First-principles data

a Si dangling bond (backed by one Ge, one O and one Si) with added CH3 near the interface of HfO2/SiO2 on Si0.75Ge0.25(001) strained to Si (d = 0.6 Å into Si0.75Ge0.25, measured from interface 1 (SiO2 on the upper (001) face of Si0.75Ge0.25)) was studied in HISS (remark: one site in one model; the site was built around H, so may be tight; a lower structure may be missing; not checked against measurements), where its passivation reaction energy (negative if exothermic) exchanging atoms with graphite and H2 molecules (Fermi level at mid-gap of Si0.75Ge0.25) equals -1.77 eV and its passivation reaction energy (negative if exothermic) from CH4, releasing 1/2 H2 (Fermi level at mid-gap of Si0.75Ge0.25) equals -0.31 eV.